With DD-PBE0, we obtain for F occupying the oxygen site in a-InGaZnO4 cooled from the melt at 3 K/ps (mean over sites) (remark: a learned potential made the glass; not checked against measurements; some of the neutral vacancies are shallow in r2SCAN, and may ionise in a larger cell) a Fermi level, counted upwards from the conduction band minimum, at which the ion takes two electrons and parts into a neutral O vacancy and a distant ion (charge +1) of 0.25 eV.

With HISS, we obtain for F on O's site in amorphous In-Ga-Zn oxide (In:Ga:Zn = 2:1:1) (at an O site originally bonded to Ga at 1.87 Å, In at 2.10 Å, In at 2.25 Å) (remark: a learned potential made the glass; not checked against measurements; one site in one model) a Fermi level, counted upwards from the conduction band minimum, at which the ion takes two electrons and parts into a neutral O vacancy and a distant ion (charge +1) of 0.57 eV.

With r2SCAN, we obtain for F_O in amorphous In-Ga-Zn-O (In:Ga:Zn = 1:3:6) (at an O site originally bonded to Ga at 1.87 Å, Zn at 1.97 Å, Zn at 2.05 Å, Zn at 2.05 Å) (remark: a learned potential made the glass; not checked against measurements; one site in one model; includes a lasting rearrangement of the glass) a Fermi level, counted upwards from the conduction band minimum, at which the ion takes two electrons and parts into a neutral O vacancy and a distant ion (charge +1) of 0.69 eV.

With HSE06 (relaxed in HSE06), we obtain for O-site F in amorphous In-Ga mixed oxide ([In]:[Ga] = 3:1) (at an O site originally bonded to Ga at 1.93 Å, Ga at 1.93 Å, In at 2.13 Å) (remark: a learned potential made the glass; not checked against measurements; one site in one model) a Fermi level, counted upwards from the conduction band minimum, at which the ion takes two electrons and parts into a neutral O vacancy and a distant ion (charge +1) of 0.76 eV.

With HISS, we obtain for O-site F in amorphous In-Zn mixed oxide ([In]:[Zn] = 1:1) (at an O site originally bonded to Zn at 1.95 Å, In at 2.07 Å, Zn at 2.08 Å, In at 2.14 Å) (remark: a learned potential made the glass; not checked against measurements; one site in one model) a Fermi level, counted upwards from the conduction band minimum, at which the ion takes two electrons and parts into a neutral O vacancy and a distant ion (charge +1) of 0.32 eV.